Computed values

At the r2SCAN on r2SCAN+rVV10 geometries level, a C atom (bonded to 3 F and C) of intact adsorbed CF3COOH on Ru(0001) surface with a 1/4 ML p(2×2) oxygen adlayer in hcp hollow sites (surface coverage 0.99 nm⁻²) shows a Bader charge of C (ground state) of 1.93 e, a Bader charge of C (with the core hole, counting its charge) of 0.86 e and an adsorbate's gain of Bader electrons with the core hole (which overstates the charge transfer) of 0.67.
According to rev-vdW-DF2, the reaction Mo(PhEt)2* → Mo(cyclo[C(CHCH3)CHCHCHCHCH])(PhEt)* + H* on Mo(110) precovered with 0.6 PhEt per nm² (1.75 nm² cell, PhEt: ethylbenzene) (remark: this method missed its lab check on clean surfaces' barriers) has an activation barrier from the adsorbed reactant of 0.18 eV and an energy of the transition state less that on the clean surface, both relative to the gas of 0.10 eV.
According to HSE06 on r2SCAN geometries, an In atom (bonded to 5 O; 3.90 Å from the defect) at interstitial H (charge -1; as a hydroxyl; nearest metals Zn at 2.4 Å, Zn at 2.5 Å, Ga at 2.5 Å, Zn at 2.8 Å and In at 3.1 Å) in amorphous In-Ga-Zn oxide (In:Ga:Zn = 1:3:2) (remark: such values missed their lab check, which had only other elements; a learned potential made the glass; metals trap two of the electrons, and in HSE06 such forms are almost never as stable as charge +1; includes a lasting rearrangement of the glass) has a quadrupole coupling C_Q of ¹¹⁵In of -258 MHz.
At the r2SCAN ΔSCF level, a Pt atom (bonded to 9 Pt at 2.71 to 3.12 Å and 1 Hf at 2.80 Å; 0.3 Å outside the electrode's outer plane) in a stack of monoclinic HfO2(010) between Pt(111) electrodes (remark: atoms' shifts narrowly missed their lab check; one small model of the interface) shows a core-level Pt 4f binding-energy shift (relative to the mean line inside the electrode) of 0.05 eV.